First-principles data

[r2SCAN+rVV10] tetragonal CdAl₂GeAs₄ (space group I4̄, no. 82): energy of formation = -0.34 eV per atom
[r2SCAN+rVV10] monoclinic Ru₂VO₇ (space group Cc, no. 9): energy of formation = -1.61 eV per atom